When K2H2SSe (space group #6) is calculated with DFT (PBEsol) (remark: without LO-TO splitting), the highest zone-center phonon frequency is 2541 cm-1.
We ran DFT (r2SCAN) on BaPb2F6 (space group #71) (remark: without LO-TO splitting) and found that its highest zone-center phonon frequency is 315 cm-1.
When MgTaCo2 (space group #123) is calculated with DFT (r2SCAN) (remark: without LO-TO splitting), the highest zone-center phonon frequency is 299 cm-1.
When Rb2CrF4 (space group #139) is calculated with DFT (r2SCAN) (remark: without LO-TO splitting), the highest zone-center phonon frequency is 438 cm-1.